zinc-blende GaN (F-43m), temperature: 300, mass of: N, mass: 31.0
functional: Boltzmann equation in the hybrid HSE06, with N's mass set to 31
share of the lattice thermal conductivity that is tunnelling between modes at 300 K by the Boltzmann equation in HSE06, with one element's mass changed: 0.77 %
share of the heat-carrying phonons' scattering that is by four-phonon collisions at 300 K by the Boltzmann equation in HSE06, with one element's mass changed: 3.1 %
free path beyond which half of the heat is carried at 300 K by the Boltzmann equation in HSE06, with one element's mass changed: 245.9 nm
lattice thermal conductivity along a at 300 K by the Boltzmann equation in HSE06, with one element's mass changed: 134.38 W/(m K)
lattice thermal conductivity along b at 300 K by the Boltzmann equation in HSE06, with one element's mass changed: 134.38 W/(m K)
lattice thermal conductivity along c at 300 K by the Boltzmann equation in HSE06, with one element's mass changed: 134.38 W/(m K)

Ca2ScSbO6 (P21/c), temperature: 300, mass of: Ca, mass: 87.6
functional: Boltzmann equation in the hybrid HSE06, with Ca's mass set to 87.6
share of the lattice thermal conductivity that is tunnelling between modes at 300 K by the Boltzmann equation in HSE06, with one element's mass changed: 8.00 %
share of the heat-carrying phonons' scattering that is by four-phonon collisions at 300 K by the Boltzmann equation in HSE06, with one element's mass changed: 9.0 %
free path beyond which half of the heat is carried at 300 K by the Boltzmann equation in HSE06, with one element's mass changed: 64.0 nm
lattice thermal conductivity along a at 300 K by the Boltzmann equation in HSE06, with one element's mass changed: 5.09 W/(m K)
lattice thermal conductivity along b at 300 K by the Boltzmann equation in HSE06, with one element's mass changed: 5.18 W/(m K)
lattice thermal conductivity along c at 300 K by the Boltzmann equation in HSE06, with one element's mass changed: 5.37 W/(m K)

Ca3Ga2P4 (C2/c), temperature: 300, mass of: Ga, mass: 27.0
functional: Boltzmann equation in the hybrid HSE06, with Ga's mass set to 27
share of the lattice thermal conductivity that is tunnelling between modes at 300 K by the Boltzmann equation in HSE06, with one element's mass changed: 16.95 %
share of the heat-carrying phonons' scattering that is by four-phonon collisions at 300 K by the Boltzmann equation in HSE06, with one element's mass changed: 17.8 %
free path beyond which half of the heat is carried at 300 K by the Boltzmann equation in HSE06, with one element's mass changed: 16.5 nm
lattice thermal conductivity along a at 300 K by the Boltzmann equation in HSE06, with one element's mass changed: 2.05 W/(m K)
lattice thermal conductivity along b at 300 K by the Boltzmann equation in HSE06, with one element's mass changed: 2.16 W/(m K)
lattice thermal conductivity along c at 300 K by the Boltzmann equation in HSE06, with one element's mass changed: 1.84 W/(m K)

Al4SnO8 (C2/m), temperature: 300, mass of: Al, mass: 114.8
functional: Boltzmann equation in the hybrid HSE06, with Al's mass set to 114.8
share of the lattice thermal conductivity that is tunnelling between modes at 300 K by the Boltzmann equation in HSE06, with one element's mass changed: 1.78 %
share of the heat-carrying phonons' scattering that is by four-phonon collisions at 300 K by the Boltzmann equation in HSE06, with one element's mass changed: 4.1 %
free path beyond which half of the heat is carried at 300 K by the Boltzmann equation in HSE06, with one element's mass changed: 61.7 nm
lattice thermal conductivity along a at 300 K by the Boltzmann equation in HSE06, with one element's mass changed: 11.05 W/(m K)
lattice thermal conductivity along b at 300 K by the Boltzmann equation in HSE06, with one element's mass changed: 23.97 W/(m K)
lattice thermal conductivity along c at 300 K by the Boltzmann equation in HSE06, with one element's mass changed: 14.65 W/(m K)

BeZnSi2As4 (I-42m, #121), temperature: 300, mass of: Si, mass: 72.6
functional: Boltzmann equation in the hybrid HSE06, with Si's mass set to 72.6
share of the lattice thermal conductivity that is tunnelling between modes at 300 K by the Boltzmann equation in HSE06, with one element's mass changed: 0.00 %
share of the heat-carrying phonons' scattering that is by four-phonon collisions at 300 K by the Boltzmann equation in HSE06, with one element's mass changed: 7.0 %
free path beyond which half of the heat is carried at 300 K by the Boltzmann equation in HSE06, with one element's mass changed: 383.4 nm
lattice thermal conductivity along a at 300 K by the Boltzmann equation in HSE06, with one element's mass changed: 37.90 W/(m K)
lattice thermal conductivity along b at 300 K by the Boltzmann equation in HSE06, with one element's mass changed: 37.90 W/(m K)
lattice thermal conductivity along c at 300 K by the Boltzmann equation in HSE06, with one element's mass changed: 30.17 W/(m K)

Cu2CdSnSeS3 (Cm, #8), temperature: 300, mass of: Sn, mass: 27.0
functional: Boltzmann equation in the hybrid HSE06, with Sn's mass set to 27
share of the lattice thermal conductivity that is tunnelling between modes at 300 K by the Boltzmann equation in HSE06, with one element's mass changed: 2.25 %
share of the heat-carrying phonons' scattering that is by four-phonon collisions at 300 K by the Boltzmann equation in HSE06, with one element's mass changed: 16.9 %
free path beyond which half of the heat is carried at 300 K by the Boltzmann equation in HSE06, with one element's mass changed: 176.9 nm
lattice thermal conductivity along a at 300 K by the Boltzmann equation in HSE06, with one element's mass changed: 4.87 W/(m K)
lattice thermal conductivity along b at 300 K by the Boltzmann equation in HSE06, with one element's mass changed: 4.09 W/(m K)
lattice thermal conductivity along c at 300 K by the Boltzmann equation in HSE06, with one element's mass changed: 4.52 W/(m K)